Computed values

According to r2SCAN with HSE06 band edges, B on O's site in B-Ta2O5 [C2/c] (site 8f at 0.11 0.45 0.97) (remark: further charges may be stable) has an emission peak if radiative (hole capture at charge 0) of 3.26 eV. According to r2SCAN+rVV10 shifted to the HSE06 gap, C7H9ClN4O2 [P-1, #2] has a Abbe number of 7.9. At the DFT-r2SCAN level, Sc8IrAu2 [C2/m, #12] shows a quadrupole coupling size (Au) of 257 MHz and a highest NQR line (Au) of 134 MHz. At the r2SCAN+rVV10 with HSE06 band edges level, Te on the I site in alpha-TiNI (in equilibrium with the phases into which the crystal would decompose) shows a formation energy with Fermi level at valence band top (charge +3) of 1.00 eV. At the DFT-r2SCAN level, Sr3AuIn [C2/m, #12] shows a states at Fermi level of 0.54 per eV per atom and an unenhanced Sommerfeld coefficient of 6.40 mJ/(mol K²). According to r2SCAN+SOC, valence-band holes in LaTe3 [Cmcm, #63] (remark: The undoped crystal's own electrons and holes change the coefficient by 10 μV/K or more up to 10²¹ per cm³ at 300 K, up to 10²¹ at 600 K and up to 10²¹ at 900 K, and the second set's often at heavier doping and lower temperature too. Those values, of which some even have their sign reversed, hang on the overlap, and on giving electrons and holes the same relaxation time. r2SCAN can close a real gap. HSE06 gives these bands no gap) has a Seebeck coefficient at 900 K (doping 1e+18 per cm³) of -6 μV/K, a Seebeck coefficient at 900 K (doping 1e+19 per cm³) of -6 μV/K, a Seebeck coefficient at 900 K (doping 1e+20 per cm³) of -6 μV/K and a Seebeck coefficient at 900 K (doping 1e+21 per cm³) of -8 μV/K. According to DFT-r2SCAN, Pt5Ga3 [Cmmm, #65] has a lowest plasmon of 17.46 eV and a width of hyperbolic range of 0.00 eV. According to r2SCAN+SOC, Sn2VF6 [C2/c, #15] has an orbital moments (spins along [1 0 0.12], V) of -0.029 μB. At the DFT-HSE06 level, SrGaF6 [Fm-3m, #225] shows a sizes of the largest moments within atomic spheres (F) of 0.17 μB. At the DFT-r2SCAN level, recoil-free γ-ray resonance absorption by iridium-193 in Zr4IrGa [P4/mcc, #124] shows a quadrupole splitting (Ir) of -4.11 mm/s, a field gradient Vzz (Ir) of -26.6 ×10²¹ V/m² and a field gradient's asymmetry (Ir) of 0.00. According to HSE06 with a spin-orbit shift, a bilayer with WS2 on top of BiTeCl (remark: unreliable, as it has next to no gap) has a calculated lower sheet's gap of 1.337 eV and a calculated upper sheet's gap of 2.044 eV. According to DFT-r2SCAN, Hf2Ir [I4/mcm, #140] has a field gradient Vzz (Hf) of 25.6 ×10²¹ V/m², a quadrupole coupling size (Hf) of 2088 MHz, a field gradient Vzz (Ir) of -12.3 ×10²¹ V/m² and a field gradient's asymmetry (Ir) of 0.00. According to HSE06+SOC, free carriers (electrons) in RbLu(SO4)2 [P2/c, #13] has a highest power factor over relaxation time (600 K) of 10 ×10¹⁰ W/(m K² s) and a highest power factor over relaxation time (900 K) of 14 ×10¹⁰ W/(m K² s). At the HSE06+SOC level, CdP2 [Pna2_1, #33] shows a undoped conductivity over relaxation time (a, 900 K) of 1.6e-05 ×10¹⁸ per Ω m s, a undoped conductivity over relaxation time (b, 900 K) of 2.3e-05 ×10¹⁸ per Ω m s and a undoped conductivity over relaxation time (c, 900 K) of 2.9e-05 ×10¹⁸ per Ω m s. At the DFT-r2SCAN level, a film of ScSi on F-terminated diamond(110) shows an interface energy of -5.33 J/m². At the DFT-r2SCAN level, Mg4RhIrIn2 [P-6m2, #187] shows a field gradient Vzz (Ir) of 6.11 ×10²¹ V/m², a field gradient's asymmetry (Ir) of 0.00, a quadrupole coupling size (Ir) of 121 MHz and a highest NQR line (Ir) of 60.3 MHz.